Calculations on titanium(III) oxide (space group Immm) (double counting: fixed, kelvin: 600) with PBEsol+DMFT at 600 K with a fixed double counting yield a magnetic-ion share of the DMFT DOS at the gap edge where that share is smaller (0 if gapless or if a wide band sets the gap) of 0.0 %.

Calculations on α-manganese(III) oxide (space group Ia-3) (u: 8.7, double counting: following, kelvin: 600) with PBEsol+DMFT at 600 K with U = 8.7 eV yield a magnetic-ion share of the DMFT DOS at the gap edge where that share is smaller (0 if gapless or if a wide band sets the gap) of 64 %.

With PBEsol+DMFT at 600 K with a fixed double counting, we obtain for ScFe2 (space group Fd-3m) (double counting: fixed, kelvin: 600) a magnetic-ion share of the DMFT DOS at the gap edge where that share is smaller (0 if gapless or if a wide band sets the gap) of 0.0 %.

With PBEsol+DMFT at 600 K with a fixed double counting, we obtain for Ba3Ti2O6 (space group I4/mmm) (double counting: fixed, kelvin: 600) a magnetic-ion share of the DMFT DOS at the gap edge where that share is smaller (0 if gapless or if a wide band sets the gap) of 0.0 %.